Calculated properties

| Compound | Symmetry | Theory | Result | observed |
|---|---|---|---|---|
| Cr<sub>2</sub>Mn<sub>3</sub>Al | P4/mmm | MACE-MPA-0 (machine-learned potential) | stiffness matrix element C44 119.8 GPa; Poisson's ratio ν<sub>H</sub> in the Hill approximation 0.209; longitudinal sound speed in the polycrystalline material 6.503 km s⁻¹; polycrystalline transverse sound velocity 3.945 km s⁻¹; Debye characteristic temperature from elastic data 570.7 K | - |
| MnNiZn<sub>6</sub> | P4/mmm | PET-OMat-S (machine-learned potential) | stiffness matrix element C44 68.78 GPa; Poisson's ratio ν<sub>H</sub> in the Hill approximation 0.196; longitudinal sound speed in the polycrystalline material 3.805 km s⁻¹; polycrystalline transverse sound velocity 2.339 km s⁻¹; Debye characteristic temperature from elastic data 324.4 K | - |
| Mg<sub>2</sub>SiO<sub>4</sub> | P-3m1 | rigid-ion Morse (force field) | stiffness matrix element C44 68.66 GPa; Poisson's ratio ν<sub>H</sub> in the Hill approximation 0.288; longitudinal sound speed in the polycrystalline material 7.815 km s⁻¹; polycrystalline transverse sound velocity 4.263 km s⁻¹; Debye characteristic temperature from elastic data 641.1 K | Mg2SiO4 (forsterite, Pnma): longitudinal speed of sound 8.57 km/s (298 K, isotropic average from elastic moduli), Debye temperature 766 K (from elastic constants, low-temperature limit); Mg2SiO4 (orthorhombic, Pnma): Poisson's ratio 0.239 (polycrystal, 293 K, isotropic average from single-crystal data); Mg2SiO4 (α (olivine), Pnma): transverse speed of sound 5.01 km/s (polycrystal, 298 K, ultrasonic) |
| WRu3 | I4/mmm | MACE-MPA-0 (machine-learned potential) | stiffness matrix element C44 188.7 GPa; Poisson's ratio ν<sub>H</sub> in the Hill approximation 0.291; longitudinal sound speed in the polycrystalline material 6.125 km s⁻¹; polycrystalline transverse sound velocity 3.323 km s⁻¹; Debye characteristic temperature from elastic data 452.8 K | - |
| Fe8Ga | I4/mmm | MACE-MPA-0 (machine-learned potential) | stiffness matrix element C44 121.4 GPa; Poisson's ratio ν<sub>H</sub> in the Hill approximation 0.297; longitudinal sound speed in the polycrystalline material 5.999 km s⁻¹; polycrystalline transverse sound velocity 3.223 km s⁻¹; Debye characteristic temperature from elastic data 467.1 K | - |
| WPd7 | I4/mmm | PET-OMat-S (machine-learned potential) | stiffness matrix element C44 89.28 GPa; Poisson's ratio ν<sub>H</sub> in the Hill approximation 0.328 | - |
| FeAu<sub>4</sub> | I4/mmm | PET-OMat-S (machine-learned potential) | stiffness matrix element C44 23.90 GPa; Poisson's ratio ν<sub>H</sub> in the Hill approximation 0.430; longitudinal sound speed in the polycrystalline material 3.104 km s⁻¹; polycrystalline transverse sound velocity 1.089 km s⁻¹; Debye characteristic temperature from elastic data 143.6 K | - |
| HfPtPdCu | I-4m2 | PET-MAD-S 1.6 (machine-learned potential) | stiffness matrix element C44 77.37 GPa; Poisson's ratio ν<sub>H</sub> in the Hill approximation 0.331; longitudinal sound speed in the polycrystalline material 4.236 km s⁻¹; polycrystalline transverse sound velocity 2.129 km s⁻¹; Debye characteristic temperature from elastic data 286.6 K | - |